the reaction TiCl₄(g) + 2 SiH₃CH₃(g) → TiSi₂(s) + 2 CH₄(g) + 4 HCl(g) was studied in RPBE//rev-vdW-DF2 (remark: this method missed its lab check, putting depositions too far uphill), where its electronic energy of reaction equals 2.45 eV, its Gibbs free energy change at 200 °C for gaseous reactants and products each at 1 bar equals 0.93 eV, its Gibbs free energy change at 300 °C for gaseous reactants and products each at 1 bar equals 0.60 eV and its Gibbs free energy change at 400 °C for gaseous reactants and products each at 1 bar equals 0.28 eV.